DFT results

GaCo4Mn3 in No. 139
functional: DFT-PBEsol
remark: doubtful: it relaxed to a cell whose proportions differ from the given one's by over 8%
volume: 11.1 Å³/atom

PdPt2Ca2Sr2 in No. 160
functional: SOGGA11
volume: 28.0 Å³/atom

Pd3Ti3Ge2Si in No. 189
functional: DFT-r2SCAN
volume: 15.2 Å³/atom

SrCaTa2N2O4 in Pm
functional: DFT-PBEsol
volume: 12.8 Å³/atom

CuLiAu6La8 in No. 42
functional: PET-OMat-S (machine-learned potential)
volume: 27.7 Å³/atom

Mg3Y3PdCu2 in P-62m
functional: SevenNet-0 (machine-learned potential)
volume: 21.5 Å³/atom

Pb4SnSe2Te3 in Imm2
functional: DFT-HSE06
volume: 32.1 Å³/atom

CaNi4Si6 in I-42m
functional: DFT-r2SCAN
volume: 14.0 Å³/atom

MoNb2 in No. 139
functional: DFT-r2SCAN
volume: 17.1 Å³/atom

Pt4NiPd4 in No. 139
functional: EAM (force field)
volume: 14.3 Å³/atom

Ba4GeTeIBr in No. 10
functional: SevenNet-l3i5 (machine-learned potential)
volume: 43.6 Å³/atom

ZrScS3 in No. 188
functional: DFT-HSE06
volume: 21.8 Å³/atom